Calculated properties

With rev-vdW-DF2, we obtain for CCHCHCHCC on Al/Ru-terminated RuAl(110) a shortest C-Ru distance (adsorbate C, surface Ru) of 1.88 Å, a shortest C-Al distance (adsorbate C, surface Al) of 2.32 Å, a largest C-C bond length inside the adsorbate of 1.40 Å and a d(C–H) in the adsorbate of 1.09 Å.